First-principles data

At the HSE06 (partly with r²SCAN force constants) + T-matrix and Boltzmann transport level, the Na<sub>i</sub> defect in gallium(III) arsenide (+1 charge state, 1 × 10²⁰ defects per cm³, excluding phonon scattering by free carriers) (remark: the same calculation in r2SCAN missed its lab check on dopants that give free carriers; the defect's scattering is probably a little low) shows a lattice thermal conductivity at 300 K (free paths limited by boundaries to 20 nm) of 5.79 W/(m K), a lattice thermal conductivity at 300 K (free paths limited by boundaries to 100 nm) of 12.3 W/(m K) and a lattice thermal conductivity at 300 K (free paths limited by boundaries to 1000 nm) of 23.6 W/(m K).